{"compound": "Al2Cu5Ca2", "space_group": "P4/mmm, no. 123", "method": "PET-OMAD-S (machine-learned potential)", "remark": "without LO-TO splitting", "highest phonon wavenumber at q = 0 (without LO–TO splitting) [1/cm]": 324}
{"compound": "Cu2PbO2", "space_group": "I41/amd, no. 141", "method": "MACE-MPA-0 (machine-learned potential)", "remark": "without LO-TO splitting", "highest phonon wavenumber at q = 0 (without LO–TO splitting) [1/cm]": 574}